Q: What does DFT (PBEsol) give for La2Rh3PdSn2 [P3m1, #156]?
A: The DOS within ~0.4 eV of E_F is 0.594 states/eV per atom.

Q: What does HSE06 hybrid DFT give for Pb substituting for Pt in Pt2Te3 [R-3c] (1 in 12)?
A: The DOS within ~0.4 eV of E_F is 0.419 states/eV per atom.

Q: What does HSE06+D3(BJ) give for a neutral H interstitial in TaPtSSe3 [P3m1] (24-atom cell)?
A: The DOS within ~0.4 eV of E_F is 0.252 states/eV per atom.

Task: estimate the HSE06 hybrid DFT result for indium substituting for niobium (InNb) in NbPt2 [Immm, #71] (site fraction 1/9).
Answer: DOS within ~0.4 eV of E_F 0.451 states/eV per atom

Q: What does r2SCAN meta-GGA give for silver substituting for iridium (AgIr) in TiIrAl5 [P4/mmm, #123] (site fraction 1/4)?
A: The DOS within ~0.4 eV of E_F is 0.427 states/eV per atom.

Q: What does optB86b-vdW give for Ge substituting for As in Ag3AsSe4 [P-43m] (1 in 4)?
A: The DOS within ~0.4 eV of E_F is 0.467 states/eV per atom.

Q: What does r2SCAN meta-GGA give for a neutral antimony-on-hafnium antisite (SbHf) in HfSb2 [P4/nmm, #129] (supercell of 24 atoms)?
A: The DOS within ~0.4 eV of E_F is 0.358 states/eV per atom.

Task: estimate the SCAN+rVV10 result for a neutral calcium-on-gold antisite (CaAu) in CaAu2In [Fm-3m, #225] (supercell of 32 atoms).
Answer: DOS within ~0.4 eV of E_F 0.380 states/eV per atom

Q: What does DFT (PBEsol) give for YRh4Ga2Al [R-3m, #166]?
A: The DOS within ~0.4 eV of E_F is 0.292 states/eV per atom.

Q: What does DFT (PBEsol) give for Ag7Au2 [C2/m, #12]?
A: The DOS within ~0.4 eV of E_F is 0.260 states/eV per atom and the highest Gamma-point phonon wavenumber of the calculated cell is 174.6 cm-1.

Q: What does DFT (PBEsol) give for Mo substituting for Co in L12 TaCo3 [Pm-3m] (1 in 24)?
A: The DOS within ~0.4 eV of E_F is 1.064 states/eV per atom.

Q: What does HSEsol give for carbon substituting for boron (CB) in NpB12 [Fm-3m, #225] (with 8.33% carbon)?
A: The DOS within ~0.4 eV of E_F is 0.109 states/eV per atom, the spin polarisation near the Fermi level is -6.85 %, the total magnetization of the cell is 3.889 μ_B and the highest spin moment of any atom is 3.136 μ_B.

Q: What does DFT (PBEsol) give for a neutral selenium-site vacancy (VSe) (next to 3 Ag, 1 As and 2 Sn) in Ag2SnAsSe4 [P1, #1] (supercell of 32 atoms)?
A: The DOS within ~0.4 eV of E_F is 0.298 states/eV per atom.

Task: estimate the DFT (PBEsol) result for Ru2CoNi2Al5 [P4/mmm, #123].
Answer: DOS within ~0.4 eV of E_F 0.495 states/eV per atom, spin polarisation near the Fermi level 3.46 % and highest spin moment of any atom 0.450 μ_B

Task: estimate the DFT-LDA result for tantalum substituting for niobium (TaNb) in TiNb2Sn [P42/mmc, #131] (site fraction 1/16).
Answer: DOS within ~0.4 eV of E_F 1.255 states/eV per atom

Task: estimate the r2SCAN meta-GGA result for a neutral tantalum-site vacancy (VTa) in Sr3Ta2O7 [I4/mmm, #139] (supercell of 24 atoms).
Answer: DOS within ~0.4 eV of E_F 0.377 states/eV per atom

Q: What does DFT (PBEsol) give for Ni substituting for W in triclinic CuWO4 [P-1] (1 in 4) (remark: not the ground state; doubtful: the moment doesn't fit the electron count, so bands are partly filled on this k-mesh)?
A: The DOS within ~0.4 eV of E_F is 0.459 states/eV per atom, the spin polarisation near the Fermi level is -12.41 %, the total magnetization of the cell is 1.35 μ_B and the highest spin moment of any atom is 0.626 μ_B.

Q: What does HSE06 hybrid DFT give for Cd substituting for Sc in ScZrRuGa [P4mm] (1 in 8)?
A: The DOS within ~0.4 eV of E_F is 0.215 states/eV per atom.

Q: What does DFT (PBEsol) give for Ta7Nb7V7C12P2 [P1] (close pair)?
A: The DOS within ~0.4 eV of E_F is 0.463 states/eV per atom.

Q: What does r2SCAN meta-GGA give for Fe2ZnAl [P4/mmm, #123]?
A: The DOS within ~0.4 eV of E_F is 0.548 states/eV per atom, the spin polarisation near the Fermi level is -42.36 % and the highest spin moment of any atom is 2.429 μ_B.

Q: What does DFT (PBEsol) give for neutral interstitial zirconium (Zr(i)) in HfZrSnN [P-6m2, #187] (supercell of 32 atoms)?
A: The DOS within ~0.4 eV of E_F is 0.446 states/eV per atom.

Task: estimate the DFT (PBEsol) result for In5GeSeS3 [Cm, #8].
Answer: DOS within ~0.4 eV of E_F 0.262 states/eV per atom

Q: What does HSE06 hybrid DFT give for a neutral scandium-site vacancy (VSc) in Sc2CoNiGa10 [P4/mmm, #123] (supercell of 28 atoms)?
A: The DOS within ~0.4 eV of E_F is 0.267 states/eV per atom.

Task: estimate the DFT (PBEsol) result for the neutral hydrogen interstitial (H(i)) in MgAuIn [P-62m, #189] (supercell of 27 atoms).
Answer: DOS within ~0.4 eV of E_F 0.311 states/eV per atom